Relaxed structures from a DFT study of the gas-phase oxidative addition IrCl3 + CH3CH2I → Ir(C2H5)Cl3I

They can include metastable forms and fragments. Learned potentials proposed many of the starting structures.

A free molecule (2 C, 3 Cl, 5 H, 1 I and 1 Ir atoms, singlet), relaxed in ωB97X-D3(BJ):
12
pbc="F F F"
Ir 0.475 0.106 0.927
C -0.054 0.844 -0.888
H -0.632 1.755 -0.687
H 0.798 0.969 -1.561
C -0.818 -0.421 -0.979
H -0.427 -1.13 -1.718
H -1.909 -0.291 -0.988
H -0.729 -1.035 0.005
Cl 2.443 -0.459 -0.207
Cl -1.451 0.806 1.965
Cl 1.688 1.176 2.39
I 0.616 -2.319 1.741

A free molecule (2 C, 3 Cl, 5 H, 1 I and 1 Ir atoms, triplet), relaxed in ωB97X-D3(BJ):
12
pbc="F F F"
Ir 1.231 0.208 0.846
C -0.135 -0.705 -0.383
H 0.48 -1.111 -1.198
H -0.562 -1.542 0.186
C -1.194 0.248 -0.899
H -1.834 0.632 -0.092
H -0.75 1.103 -1.428
H -1.837 -0.296 -1.614
Cl 0.222 2.256 1.34
Cl 2.307 -1.717 1.206
Cl 2.443 0.974 -0.87
I -0.372 -0.051 2.906

The reactants' complex (2 C, 3 Cl, 5 H, 1 I and 1 Ir atoms, triplet), relaxed in ωB97X-D3(BJ):
12
pbc="F F F"
Ir 2.135 0.029 -1.114
Cl 4.054 1.135 -1.115
Cl 2.004 0.179 1.137
Cl 2.308 -0.394 -3.328
C -1.599 0.618 0.804
H -2.328 0.96 0.054
H -0.739 1.302 0.806
H -2.076 0.669 1.796
C -1.155 -0.808 0.549
H -1.985 -1.526 0.508
H -0.395 -1.153 1.26
I -0.223 -1.012 -1.358
